crystal & space group & theory & result & lab value \\
\hline
intermetallic CaNbRu2 & #123 & r2SCAN meta-GGA & NN Nb–Ru separation 2.68 Å; NN Ca–Ru separation 3.02 Å & - \\
MnS2 & C2/m & r2SCAN+rVV10 & largest local spin moment inside an integration sphere 2.92 μ_B & MnS2 (pyrite, Pa-3): ordered moment = 5 μB (for Mn) \\